Calculated properties

Formula & Space group & Theory & Result \\
\hline
LaRh5P2 & Immm & r2SCAN meta-GGA & electron occupation of the 5d subshell per lanthanum atom 2.1; La 5d-band center vs. EF (occupied states) -2.89 eV; electron occupation of the 4f subshell per lanthanum atom 0.2; La 4f-band center vs. EF (occupied states) -1.81 eV; electron occupation of the 4d subshell per rhodium atom 8.2; Rh 4d-band center vs. EF (occupied states) -2.75 eV \\
AgCuGa2Se2Te2 & C2, no. 5 & r²SCAN+rVV10 & electron occupation of the 4d subshell per silver atom 9.9; occupied Ag 4d band centre relative to the VBM -3.91 eV; electron occupation of the 3d subshell per copper atom 9.8; occupied Cu 3d band centre relative to the VBM -1.91 eV; electron occupation of the 4s subshell per gallium atom 1.1; occupied Ga 4s band centre relative to the VBM -7.48 eV \\
AlMgZnZr & Pmmm, no. 47 & r2SCAN meta-GGA & average volume of magnesium atoms by Bader partitioning 6.2 Å³; average volume of zirconium atoms by Bader partitioning 18.6 Å³; average volume of zinc atoms by Bader partitioning 23.4 Å³; average volume of aluminum atoms by Bader partitioning 23.9 Å³ \\
AgTi5Zn4 & P4/mmm, no. 123 & r2SCAN meta-GGA & bulk modulus B 116 GPa \\
F3K2NbO2 & Pnma, no. 62 & r2SCAN meta-GGA & pressure derivative of the band gap 13.0 meV/GPa; theoretical volume deformation potential of the band gap aV -0.47 eV; theoretical volume deformation potential of the minimum direct band gap -0.39 eV; K 35.9 GPa \\
C2CuNb4S & P-6m2, no. 187 & r2SCAN meta-GGA & zz component of the S electric-field-gradient tensor in its principal axis system 3.55 ×10²¹ V/m²; quadrupole asymmetry parameter for sulfur 0.00; S quadrupolar coupling magnitude 5.95 MHz; frequency of the uppermost S NQR line 2.98 MHz \\
Sb & Pmma, no. 51 & r²SCAN+rVV10 & electronic density of states at the Fermi level N(EF) 0.33 per eV per atom \\
Ru4VZr5 & P4/mmm, no. 123 & r2SCAN meta-GGA & nearest-neighbour bond length d(Zr–Ru) 2.82 Å; nearest-neighbour bond length d(Zr–V) 2.90 Å \\